DFT results

[hybrid DFT (HSE06)] barium zirconium borate (BaZr(BO3)2) in R-3c: enthalpy of formation = -3.07 eV/atom
[DFT (PBEsol)] Ge5Y2 in Pmmn: rigidity modulus = 53 GPa, tensile modulus = 130 GPa
[Boltzmann equation in r2SCAN] CdCsS3Sm in Cmcm: off-diagonal share of the lattice thermal conductivity at room temperature from r2SCAN Boltzmann transport = 8.31 %, anisotropy factor κ_lat(max)/κ_lat(min) at room temperature from the BTE with the r2SCAN meta-GGA = 4.11, worst-direction phonon thermal conductivity k_ph at room temperature (Boltzmann transport, r2SCAN) = 0.46 W/(m·K), average frequency-normalised phonon linewidth at room temperature (Boltzmann transport, r2SCAN) = 3.39 %, avg. lattice thermal conductivity (LTC) at room temperature with the r2SCAN meta-GGA = 1.2 W/(m·K)
[r2SCAN+rVV10] CeO8Th3 in R-3m: enthalpy of formation = -4.12 eV/atom
[anisotropic Eliashberg theory in PBEsol] rock-salt YS in Fm-3m: T_c obtained by solving the anisotropic Eliashberg equations = 2.8 K; vs lab value: superconducting temperature = 1.9 K (NaCl type)
[DFT (r2SCAN)] Al2RhSi2 in C2/m: rigidity modulus = 50 GPa, tensile modulus = 134 GPa
[derived from Berry phases for the Born charges (r2SCAN+U)] double perovskite Ba2MnMoO6 in Fm-3m: maximum principal value of the molybdenum Born effective charge tensor = 7.47 e
[r2SCAN+U] Mg3NiO4 in Pm-3m: theoretical smallest direct gap = 4.30 eV
[perturbation theory (r2SCAN)] Ga4O11Sc4 in P1: electronic dielectric constant supplied to AMSET = 5.4
[DFT (r2SCAN)] Cd3La2Ni2(010) surface in Cmmm, NSP calculation: specific surface energy = 0.72 J m⁻²
[r2SCAN+rVV10] pyrochlore yttrium dititanate: theoretical E_g = 3.30 eV
[full matrix elements in PBEsol, on HSE06's bands] Cd3In2S6 in R3: mobility of holes computed using the full matrix elements = 13 cm²/Vs